First-principles data

## hexagonal Nd₂Mn₃Cu₉As₇ (#174)
r²SCAN results
mean Nd Bader volume: 19.2 Å^3
mean Mn Bader volume: 12.2 Å^3
mean Cu Bader volume: 12.9 Å^3
mean As Bader volume: 20.8 Å^3

## monoclinic Ca₃Cu₂Ge₄ (#12)
r²SCAN results
nearest-neighbour bond length d(Cu–Ge): 2.43 Å
nearest-neighbour bond length d(Ca–Cu): 3.02 Å
nearest-neighbour bond length d(Ca–Ge): 3.03 Å

## monoclinic Rb₂VI₄Cl₂ (#12)
r²SCAN+U+rVV10 results
ΔE to next VB (same spin): 0.24 eV

## tetragonal Y₄ScMg (#123)
r²SCAN results
stiffness coefficient c11: 71.1 GPa
stiffness coefficient c12: 17.9 GPa
stiffness coefficient c13: 37.4 GPa
stiffness coefficient c33: 52.5 GPa
stiffness coefficient c44: 42.0 GPa
stiffness coefficient c66: 24.0 GPa

## monoclinic La₃Zn₄Al₂ (#12)
r²SCAN results
remark: metallic, and in good metals electrons carry most of the heat
bulk modulus divided by modulus of rigidity: 1.73
compressional wave velocity: 4.27 km s⁻¹
shear wave velocity: 2.44 km s⁻¹
Debye sound velocity vD: 2.71 km s⁻¹
θD: 281 K
amorphous limit of the lattice thermal conductivity: 0.62 W/m-K

## ScZnGa4 (Immm)
r²SCAN results
scandium 3d occupation number per atom: 2.1
mean energy of the filled scandium 3d states measured from the Fermi level: -2.02 eV
zinc 3d occupation number per atom: 10
mean energy of the filled zinc 3d states measured from the Fermi level: -7.77 eV
gallium 4s occupation number per atom: 1.1
mean energy of the filled gallium 4s states measured from the Fermi level: -6.57 eV

## hexagonal La₃Rh₂AgIn₃ (#189)
r²SCAN results
reflectivity (450 nm): 52 %
reflectivity (550 nm): 54 %
reflectivity (633 nm): 54 %
reflectivity (650 nm): 55 %

## monoclinic Dy₄O₄(BO₃)Cl (#14)
r²SCAN results
electron effective mass m*: 4.90 m_e

## monoclinic Tl₂NpPu₂S₆ (#12)
r²SCAN+rVV10 results
neptunium site moment: 3.07 μB
plutonium site moment: 4.68 μB

## monoclinic Tl₃RhO₃ (#11)
r²SCAN+rVV10 results
DOS at the Fermi level: 0.049 per eV per atom

## In2Ga5 (C2/m)
r²SCAN results
bare intraband plasma frequency ħω_p: 7.35 eV
lowest of the three principal unscreened plasma energies: 6.37 eV
energy of the lowest plasmon mode: 12.75 eV
LSPR quality factor −ε′/ε″ (λ = 633 nm): 1.2
αs (opaque sample): 17 %
daylight transmittance of a 10 nm film: 10 %

## monoclinic NO₂F (#14)
HSE06 results
calculated minimum direct band gap: 6.47 eV
calculated band gap in the presence of spin-orbit coupling: 6.47 eV